parallel WSi₂N₄ bilayer halfway between AbBcBbA BcCaCcB and AbBcBbA CaAbAaC stacking, biaxially strained by +2%, stacking written from the bottom layer up, anion sites capitalized by r²SCAN+rVV10 (remark: not checked against measurements) -> E − E(AbBcBbA BcCaCcB) 14.85 meV per unit cell, perpendicular distance between facing atomic planes of neighbouring layers 3.080 angstrom